crystal & case & method & ⁷⁵As NQCC [MHz] & site spin magnetisation (Voronoi-cell integration) [electrons] \\
\hline
zinc-blende GaAs & Na replacing Ga, charge -1, spin 1/2, about C3v symmetry, nucleus: As with 3 Ga at 2.40 to 2.41 Å and 1 Na at 2.65 Å, 4.55 Å from the atom with the most spin, mean of 3 alike & DD-PBE0 on HSE06 geometries & -116 & 0.019 \\